Compound; Theory; Remark; Result
amorphous 54.8HfO2·26.9ZrO2·7.5Al2O3·10.8TiO2; r2SCAN+rVV10; a learned potential made the glass; "vibrational specific heat (harmonic, T = 100 K) 0.136 J/(g K); vibrational specific heat (harmonic, T = 150 K) 0.211 J/(g K); vibrational specific heat (harmonic, T = 200 K) 0.272 J/(g K); vibrational specific heat (harmonic, T = 250 K) 0.318 J/(g K); vibrational specific heat (harmonic, T = 300 K) 0.352 J/(g K); vibrational specific heat (harmonic, T = 400 K) 0.396 J/(g K)"
amorphous As40Ge20Te40; r2SCAN+rVV10; a learned potential made the glass; "vibrational specific heat (harmonic, T = 500 K) 0.257 J/(g K); vibrational specific heat (harmonic, T = 600 K) 0.258 J/(g K)"
amorphous (In2O3)0.8(Ga2O3)0.2; r2SCAN+rVV10; a learned potential made the glass; "vibrational specific heat (harmonic, T = 100 K) 0.171 J/(g K); vibrational specific heat (harmonic, T = 150 K) 0.247 J/(g K); vibrational specific heat (harmonic, T = 200 K) 0.305 J/(g K); vibrational specific heat (harmonic, T = 250 K) 0.348 J/(g K); vibrational specific heat (harmonic, T = 300 K) 0.378 J/(g K); vibrational specific heat (harmonic, T = 400 K) 0.416 J/(g K)"
amorphous Sb35Ge7S50Se8; r2SCAN+rVV10; a learned potential made the glass; "vibrational specific heat (harmonic, T = 500 K) 0.346 J/(g K); vibrational specific heat (harmonic, T = 600 K) 0.349 J/(g K)"
amorphous C63B32H5 at 2.732 g/cm³; r2SCAN+rVV10; "a learned potential made the glass; the glass is under strong stress"; "vibrational specific heat (harmonic, T = 500 K) 1.43 J/(g K); vibrational specific heat (harmonic, T = 600 K) 1.61 J/(g K)"
amorphous 87HfO2·13Al2O3; r2SCAN+rVV10; a learned potential made the glass; "vibrational specific heat (harmonic, T = 100 K) 0.121 J/(g K); vibrational specific heat (harmonic, T = 150 K) 0.184 J/(g K); vibrational specific heat (harmonic, T = 200 K) 0.235 J/(g K); vibrational specific heat (harmonic, T = 250 K) 0.275 J/(g K); vibrational specific heat (harmonic, T = 300 K) 0.304 J/(g K); vibrational specific heat (harmonic, T = 400 K) 0.342 J/(g K)"
amorphous 71ZrO2·29Y2O3; r2SCAN+rVV10; a learned potential made the glass; "vibrational specific heat (harmonic, T = 100 K) 0.182 J/(g K); vibrational specific heat (harmonic, T = 150 K) 0.285 J/(g K); vibrational specific heat (harmonic, T = 200 K) 0.362 J/(g K); vibrational specific heat (harmonic, T = 250 K) 0.416 J/(g K); vibrational specific heat (harmonic, T = 300 K) 0.455 J/(g K); vibrational specific heat (harmonic, T = 400 K) 0.503 J/(g K)"
amorphous 62SnO2·24ZnO·14HfO2; r2SCAN+rVV10; a learned potential made the glass; "vibrational specific heat (harmonic, T = 100 K) 0.159 J/(g K); vibrational specific heat (harmonic, T = 150 K) 0.234 J/(g K); vibrational specific heat (harmonic, T = 200 K) 0.293 J/(g K); vibrational specific heat (harmonic, T = 250 K) 0.337 J/(g K); vibrational specific heat (harmonic, T = 300 K) 0.369 J/(g K); vibrational specific heat (harmonic, T = 400 K) 0.410 J/(g K)"
amorphous Ge20As50Se30; r2SCAN+rVV10; a learned potential made the glass; "vibrational specific heat (harmonic, T = 500 K) 0.323 J/(g K); vibrational specific heat (harmonic, T = 600 K) 0.325 J/(g K)"
amorphous (In2O3)0.29(ZnO)0.465(SnO2)0.245; r2SCAN+rVV10; a learned potential made the glass; "vibrational specific heat (harmonic, T = 500 K) 0.456 J/(g K); vibrational specific heat (harmonic, T = 600 K) 0.468 J/(g K)"
amorphous 69.9SnO2·9.3In2O3·10.9SiO2·9.8WO3; r2SCAN+rVV10; a learned potential made the glass; "vibrational specific heat (harmonic, T = 100 K) 0.159 J/(g K); vibrational specific heat (harmonic, T = 150 K) 0.235 J/(g K); vibrational specific heat (harmonic, T = 200 K) 0.295 J/(g K); vibrational specific heat (harmonic, T = 250 K) 0.341 J/(g K); vibrational specific heat (harmonic, T = 300 K) 0.375 J/(g K); vibrational specific heat (harmonic, T = 400 K) 0.421 J/(g K)"
amorphous 63La2O3·37Nb2O5; r2SCAN+rVV10; a learned potential made the glass; "vibrational specific heat (harmonic, T = 500 K) 0.431 J/(g K); vibrational specific heat (harmonic, T = 600 K) 0.442 J/(g K)"
amorphous Ti50Cu50; r²SCAN; a learned potential made the glass; "vibrational specific heat (harmonic, T = 500 K) 0.437 J/(g K); vibrational specific heat (harmonic, T = 600 K) 0.440 J/(g K)"
amorphous (In2O3)0.52(Ga2O3)0.48; r2SCAN+rVV10; a learned potential made the glass; "vibrational specific heat (harmonic, T = 500 K) 0.479 J/(g K); vibrational specific heat (harmonic, T = 600 K) 0.494 J/(g K)"
amorphous Si60Bi25Hf15 oxide; r2SCAN+rVV10; a learned potential made the glass; "vibrational specific heat (harmonic, T = 500 K) 0.476 J/(g K); vibrational specific heat (harmonic, T = 600 K) 0.500 J/(g K)"
amorphous 61.7SiO2·14.2Li2O·9.3Al2O3·14.8SrO; r2SCAN+rVV10; a learned potential made the glass; "vibrational specific heat (harmonic, T = 100 K) 0.276 J/(g K); vibrational specific heat (harmonic, T = 150 K) 0.429 J/(g K); vibrational specific heat (harmonic, T = 200 K) 0.554 J/(g K); vibrational specific heat (harmonic, T = 250 K) 0.656 J/(g K); vibrational specific heat (harmonic, T = 300 K) 0.738 J/(g K); vibrational specific heat (harmonic, T = 400 K) 0.858 J/(g K)"